When a C atom (bonded to 3 H and Al; one of 2 alike) of intact adsorbed AlMe2Cl on β-Si3N4(0001) with 6.0 OH and 6.0 NH per nm² (coverage 0.67 per nm²) is calculated with r2SCAN+rVV10 (remark: the surface is metastable, as it has a lower form; a bond of the surface opens), the smallest bonded C–H distance is 1.09 Å, the longest C–H bond length is 1.10 Å, the C–Al bond length is 1.96 Å and the height h above the top non-H atom of the adsorbate-free slab is 2.3 Å. When a C atom (in CH3; bonded to 3 H, and to C of the surface) of reacted InMe3 (split into CH3In (on C and Si), CH3 (on Si) and CH3 (on C)) on non-passivated (11-20) surface of 4H-SiC (coverage 0.93 per nm²) is calculated with r2SCAN+rVV10 (remark: other products may be lower), the smallest bonded C–H distance is 1.09 Å, the longest C–H bond length is 1.10 Å, the d(C_ads–C_surf) is 1.54 Å and the height h above the top non-H atom of the adsorbate-free slab is 1.3 Å. When a C atom (in C2H5; bonded to 3 H and C; one of 2 alike) of reacted AlEt3 (split into C2H5Al (on Pd) and 2 × C2H5 (on Pd)) on bare Pd(111) (coverage 0.95 per nm²) is calculated with r2SCAN+rVV10 (remark: other products may be lower), the smallest bonded C–H distance is 1.09 Å, the longest C–H bond length is 1.10 Å, the C-C bond distance is 1.51 Å and the height h above the top non-H atom of the adsorbate-free slab is 2.8 Å. We ran r2SCAN+rVV10 on a C atom (in C6H18N3Ti; bonded to 3 H and N; one of 2 alike) of the adsorbed product of the step N-Ti(NEtMe)3* + NH3 → N-Ti(NH2)(NEtMe)2* + HNEtMe (earlier: Ti(NEtMe)4 binds at N-H and loses NEtMe as HNEtMe) on (111)-oriented TiN with one NH on every N site of the next growth layer (coverage 1.08 per nm²) (remark: an idealized termination; the product may have lower forms) and found that its smallest bonded C–H distance is 1.09 Å, its longest C–H bond length is 1.10 Å, its C–N bond length is 1.45 Å and its height h above the top non-H atom of the adsorbate-free slab is 2.8 Å. When a C atom (bonded to 3 H and C) of intact adsorbed BuOH on bare Co(0001) surface (coverage 1.19 per nm²) is calculated with r2SCAN+rVV10, the smallest bonded C–H distance is 1.09 Å, the longest C–H bond length is 1.10 Å, the C-C bond distance is 1.52 Å and the height h above the top non-H atom of the adsorbate-free slab is 3.7 Å.